Computed values

## clean (0001) surface of ruthenium, reaction [C2H3O2]* + MoCl5 → Cl* + [C2H3O2]MoCl4* at a full inhibitor layer of acetic acid (bound by AcOH → C2H3O2* + ½ H2; 7.6 per nm²), surface cell area 1.57 nm²
r²SCAN+rVV10 results
net Bader charge of the reacting Ru atom at the TS: 0.28 e
net Bader charge of the reacting O atom at the TS: -1.18 e
net Bader charge of the reacting Mo atom at the TS: 1.97 e
net Bader charge of the reacting Cl atom at the TS: -0.60 e